formula & case & functional & remark & bond dissociation energy at 0 K [eV] \\
\hline
the gas-phase dissociation Ti(O)H2 → Ti(O)H + H & - & CCSD(T)//ωB97X-D3(BJ) & not checked against measurements; some of this molecule's thresholds have a large triples correction & 2.83 \\
dissociation of gaseous GaH into Ga and H atoms & - & r2SCAN-D4//ωB97X-D3(BJ) & not checked against measurements & 2.74 \\
W(OH)₂ + OH dissociation channel of the isolated W(OH)₃ molecule & - & ωB97M-V//ωB97X-D3(BJ) & not checked against measurements; a ground state's spin is unsure & 4.08 \\
the gas-phase dissociation tBuCOOH → (CH3)2CC(O)OH + CH3 & parent molecule: pivalic acid & CCSD(T)//ωB97X-D3(BJ) & not checked against measurements & 3.38 \\
Co(CO)$_{4}$ + Co(CO)$_{4}$ dissociation channel of the isolated Co$_{2}$(CO)$_{8}$ molecule & - & r2SCAN-D4//ωB97X-D3(BJ) & not checked against measurements; the double hybrid and the other functionals disagree & 1.33 \\
gas-phase dissociation As(vinyl)2 → As(vinyl) + C2H3 & - & CCSD(T)//ωB97X-D3(BJ) & not checked against measurements & 3.02 \\
reaction B(SiH$_{3}$)$_{2}$(g) → B(SiH$_{3}$)(g) + SiH$_{3}$(g) & - & PBE0-D3(BJ)//ωB97X-D3(BJ) & not checked against measurements; a structure keeps a stray imaginary mode & 3.53 \\
gas-phase dissociation Ru(CO)3(PMe3) → Ru(CO)3 + PMe3 & - & r2SCAN-D4//ωB97X-D3(BJ) & not checked against measurements & 2.24 \\
gas-phase dissociation Re(NMe2) → Re + NMe2 & - & r2SCAN-D4//ωB97X-D3(BJ) & not checked against measurements & 2.40 \\
gas-phase bond fission of SiHBrI yielding SiHI + Br & - & CCSD(T)//ωB97X-D3(BJ) & not checked against measurements & 2.56 \\
gas-phase bond fission of FeO$_{2}$ yielding FeO + O & - & B2GP-PLYP-D3(BJ)//ωB97X-D3(BJ) & not checked against measurements; a ground state's spin is unsure & 4.26 \\
gas-phase dissociation SiMe(OEt)3 → Si(OEt)3 + CH3 & - & B2GP-PLYP-D3(BJ)//ωB97X-D3(BJ) & not checked against measurements & 4.05 \\
gas-phase dissociation PH2Me → PH2 + CH3 & - & B2GP-PLYP-D3(BJ)//ωB97X-D3(BJ) & not checked against measurements & 2.92 \\
gas-phase bond fission of VF$_{5}$ yielding VF$_{4}$ + F & - & ωB97M-V//ωB97X-D3(BJ) & not checked against measurements; a structure keeps a stray imaginary mode & 2.39 \\
gas-phase dissociation ZrCl2(OMe) → ZrCl2 + OCH3 & - & CCSD(T)//ωB97X-D3(BJ) & not checked against measurements & 5.41 \\
gas-phase bond fission of WF$_{4}$Cl yielding WF$_{3}$Cl + F & - & CCSD(T)//ωB97X-D3(BJ) & not checked against measurements; a ground state's spin is unsure & 4.75 \\